DFT results

| crystal | symmetry | case | functional | result |
|---|---|---|---|---|
| CaMgP₂O₇ | #2 | O-site F (FO), site 2i at 0.37 0.1 0.66, in the growth that favours it most | r2SCAN with HSE06 band edges | defect formation energy ΔHD,q (q = +1, EF = EV) -2.55 eV; defect formation energy ΔHD,q (q = 0, EF = EV) 2.60 eV; defect formation energy ΔHD,q (q = -1, EF = EV) 6.71 eV |
| Cd3ZnTe4 | P-43m | Cd vacancy, in the growth that favours it most | r2SCAN+rVV10 with HSE06 band edges | defect formation energy ΔHD,q (q = +2, EF = EV) 1.86 eV; defect formation energy ΔHD,q (q = 0, EF = EV) 1.85 eV; defect formation energy ΔHD,q (q = -1, EF = EV) 2.10 eV; defect formation energy ΔHD,q (q = -2, EF = EV) 2.64 eV |